DFT results

Crystal  Symmetry  Case  Functional  Remark  Result
D023 TlPd3  -  biaxial ε∥ = +0.5%, (110) plane  DFT-PBEsol  -  average volume per atom 16.2 Å³ per atom
AlBNSb  #187  keeping the AlBNAs lattice  PBE+D3(BJ)  -  nearest-neighbor distance averaged over all atoms 1.880 Å; average distance from the Sb site to its 3 nearest neighbors 1.880 Å
Pt2Ga  P-62m  -  rev-vdW-DF2  -  E_f -0.43 eV per atom
TiSi2C3  #156  biaxial ε∥ = -1.5%, (0001) plane  DFT-PBEsol  -  unit cell dimension a 3.101 Å; c-axis lattice parameter 15.75 Å; mass per unit volume 3.548 g cm⁻³; nearest-neighbor distance averaged over all atoms 1.898 Å; shortest C nearest-neighbour distance 1.864 Å; largest C–ligand distance in the first coordination shell 2.072 Å
Ga-jadeite (GaNaSi2O6)  -  +2.25% [100] uniaxial strain  DFT-PBE  -  largest Na–ligand distance in the first coordination shell 2.440 Å; avg. transverse strain εT -0.433 %
Ni3PtSi4  #26  -2% [100] uniaxial strain  DFT-PBE  -  largest Ni–ligand distance in the first coordination shell 2.811 Å; avg. transverse strain εT 0.755 %
GaIn2PAs2  #44  biaxial ε∥ = +0.5%, (100) plane  DFT-PBE  without LO-TO splitting  maximum zone-center phonon frequency (no LO-TO splitting) 302 cm^-1
AgIrRu2  #25  biaxial ε∥ = -0.5%, (001) plane  DFT-PBEsol  -  average volume per atom 14.3 Å³ per atom